- Sc3ZrPd2 (No. 123): PBEsol bulk modulus 99 GPa
- ordered Mo0.75W0.25Te2 (No. 44): rev-vdW-DF2 mean atomic volume 25.4 A^3/atom